First-principles data

| Formula | Symmetry | Case | Functional | Remark | net spin moment [μ_B/atom] | measured |
|---|---|---|---|---|---|---|
| CdMnSe2 | Pm | +3% biaxial strain in the (100) plane, other dimensions held | r2SCAN meta-GGA | - | 0.0 | - |
| VS$_{2}$ | - | 2D slab, using the MoS$_{2}$ cell parameters | GGA-PBEsol | doubtful: the smearing may have much effect on the result | 0.3 | - |
| Co$_{3}$MnRb$_{4}$F$_{12}$ | Cmmm | - | r2SCAN meta-GGA | - | 0.1 | - |
| Fe | I4/mmm | +2.4% uniaxial deformation along [001] | GGA-PBE | - | 0.0 | Fe (bct, I4/mmm): saturation moment per atom = 2.2 μB (40 K, 0.8 nm film on MgO(001), Au capped, polarised neutron reflection) |